First-principles data

We ran DFT-r2SCAN on Ag6ZnF12 [R-3] and found that its Ag c-axis RMS displacement at 298 K is 0.095 Å, its square root of the mean-square displacement (MSD) of Ag along an axis normal to c at 298 K is 0.130 Å, its Zn c-axis RMS displacement at 298 K is 0.089 Å, its square root of the mean-square displacement (MSD) of Zn along an axis normal to c at 298 K is 0.100 Å, its F c-axis RMS displacement at 298 K is 0.137 Å and its square root of the mean-square displacement (MSD) of F along an axis normal to c at 298 K is 0.149 Å.
When wurtzite-stannite Cu₂ZnGeS₄ is calculated with DFT-r2SCAN, the rms displacement of Ge along the a axis at 298 K is 0.084 Å, the RMS atomic displacement (Ge, b axis, 298 K) is 0.084 Å, the Ge c-axis RMS displacement at 298 K is 0.081 Å, the rms displacement of S along the a axis at 298 K is 0.091 Å, the RMS atomic displacement (S, b axis, 298 K) is 0.089 Å and the S c-axis RMS displacement at 298 K is 0.087 Å.
We ran DFT-r2SCAN on BiGeSbO₆ [P3̄1c] and found that its O c-axis RMS displacement at 298 K is 0.084 Å and its square root of the mean-square displacement (MSD) of O along an axis normal to c at 298 K is 0.077 Å.
When CuNi2(PO4)2 [P21/c] is calculated with r2SCAN+U, the rms displacement of P along the a axis at 298 K is 0.064 Å, the RMS atomic displacement (P, b axis, 298 K) is 0.062 Å, the P c-axis RMS displacement at 298 K is 0.063 Å, the rms displacement of O along the a axis at 298 K is 0.084 Å, the RMS atomic displacement (O, b axis, 298 K) is 0.077 Å and the O c-axis RMS displacement at 298 K is 0.084 Å.
When Bi₂MgHfO₆ [R3] is calculated with DFT-r2SCAN, the O c-axis RMS displacement at 298 K is 0.093 Å and the square root of the mean-square displacement (MSD) of O along an axis normal to c at 298 K is 0.094 Å.
When NaLaTiO4 [P4/nmm] is calculated with DFT-r2SCAN, the O c-axis RMS displacement at 298 K is 0.101 Å and the square root of the mean-square displacement (MSD) of O along an axis normal to c at 298 K is 0.104 Å.
When AgGa2AsSe2 [I-4m2] is calculated with r2SCAN+rVV10, the Se c-axis RMS displacement at 298 K is 0.109 Å and the square root of the mean-square displacement (MSD) of Se along an axis normal to c at 298 K is 0.127 Å.
We ran r2SCAN+rVV10 on GaOCl [Pmmn] and found that its rms displacement of Cl along the a axis at 298 K is 0.086 Å, its RMS atomic displacement (Cl, b axis, 298 K) is 0.138 Å and its Cl c-axis RMS displacement at 298 K is 0.102 Å.
When BaReH₉ [P6₃/mmc] is calculated with DFT-r2SCAN, the Ba c-axis RMS displacement at 298 K is 0.100 Å, the square root of the mean-square displacement (MSD) of Ba along an axis normal to c at 298 K is 0.120 Å, the Re c-axis RMS displacement at 298 K is 0.091 Å, the square root of the mean-square displacement (MSD) of Re along an axis normal to c at 298 K is 0.103 Å, the H c-axis RMS displacement at 298 K is 0.182 Å and the square root of the mean-square displacement (MSD) of H along an axis normal to c at 298 K is 0.201 Å.
When InAl₂N₃ [Cmc2₁] is calculated with DFT-r2SCAN, the rms displacement of N along the a axis at 298 K is 0.063 Å, the RMS atomic displacement (N, b axis, 298 K) is 0.063 Å and the N c-axis RMS displacement at 298 K is 0.065 Å.
When Zr₂RuPdSb₂ [I4̄2d] is calculated with DFT-r2SCAN, the Zr c-axis RMS displacement at 298 K is 0.065 Å, the square root of the mean-square displacement (MSD) of Zr along an axis normal to c at 298 K is 0.065 Å, the Ru c-axis RMS displacement at 298 K is 0.063 Å, the square root of the mean-square displacement (MSD) of Ru along an axis normal to c at 298 K is 0.064 Å, the Pd c-axis RMS displacement at 298 K is 0.070 Å and the square root of the mean-square displacement (MSD) of Pd along an axis normal to c at 298 K is 0.069 Å.
We ran DFT-r2SCAN on PrAlO3 [R-3c] and found that its Pr c-axis RMS displacement at 298 K is 0.064 Å, its square root of the mean-square displacement (MSD) of Pr along an axis normal to c at 298 K is 0.062 Å, its Al c-axis RMS displacement at 298 K is 0.054 Å, its square root of the mean-square displacement (MSD) of Al along an axis normal to c at 298 K is 0.055 Å, its O c-axis RMS displacement at 298 K is 0.075 Å and its square root of the mean-square displacement (MSD) of O along an axis normal to c at 298 K is 0.071 Å.